{"formula": "VOCl2Br", "sg": "C2/m", "xc": "PET-OMAD-S+D3(BJ) (machine-learned potential)", "lowest optical phonon at the zone centre (negative if imaginary) [cm⁻¹]": -345.4}
{"formula": "Nb2WAl intermetallic", "sg": "P4/mmm", "xc": "r2SCAN meta-GGA", "volume [Å³ per atom]": 16.9}
{"formula": "Na2ThBr2I4", "sg": "C2/m", "xc": "r²SCAN+D3(BJ)-ATM+SOC", "remark": "doubtful: it relaxed to a cell whose proportions differ from the given one's by over 8%", "calculated band gap [eV]": 3.41}
{"formula": "ordered Al0.75Ga0.25O", "sg": "C2", "xc": "r²SCAN+D3(BJ)-ATM", "static dielectric constant": 10.0}
{"formula": "Al2BN2P", "sg": "Imm2", "xc": "PET-OMat-S (machine-learned potential)", "remark": "without LO-TO splitting", "highest zone-center phonon frequency [cm⁻¹]": 766}
{"formula": "ordered Hf0.5Zr0.5Pt2Ni", "sg": "I4/mmm", "xc": "DFT-LDA", "volume [Å³ per atom]": 14.5}
{"formula": "ordered ScSb0.2P0.8", "sg": "Immm", "xc": "HSE06 hybrid DFT", "volume [Å³ per atom]": 20.0}
{"formula": "Pt2SnPb", "sg": "P-6m2", "xc": "HISS", "density of states within about 0.4 eV of the Fermi level [states/eV per atom]": 0.322, "highest zone-centre vibration of the computed cell [cm⁻¹]": 188.5}
{"formula": "strontium scandium indium oxide Sr2Sc3InO8", "sg": "Cm", "case": "ε_biax = +0.75% in the (100) plane", "xc": "SevenNet-0 (machine-learned potential)", "energy relative to the unstrained cell [meV/atom]": 1.025, "mean in-plane stress, positive in tension [GPa]": 1.653}
{"formula": "Cs2TeSOF4", "sg": "Cm", "xc": "OFR2", "volume [Å³ per atom]": 21.7}
{"formula": "HgCd5S3Se3", "sg": "P3m1", "xc": "BEEF-vdW", "hole mass (harmonic mean over directions) [m_e]": 0.163}
{"formula": "WPt5", "sg": "P-62m", "case": "at 1.5 GPa", "xc": "HSE06 hybrid DFT", "volume [Å³ per atom]": 15.0}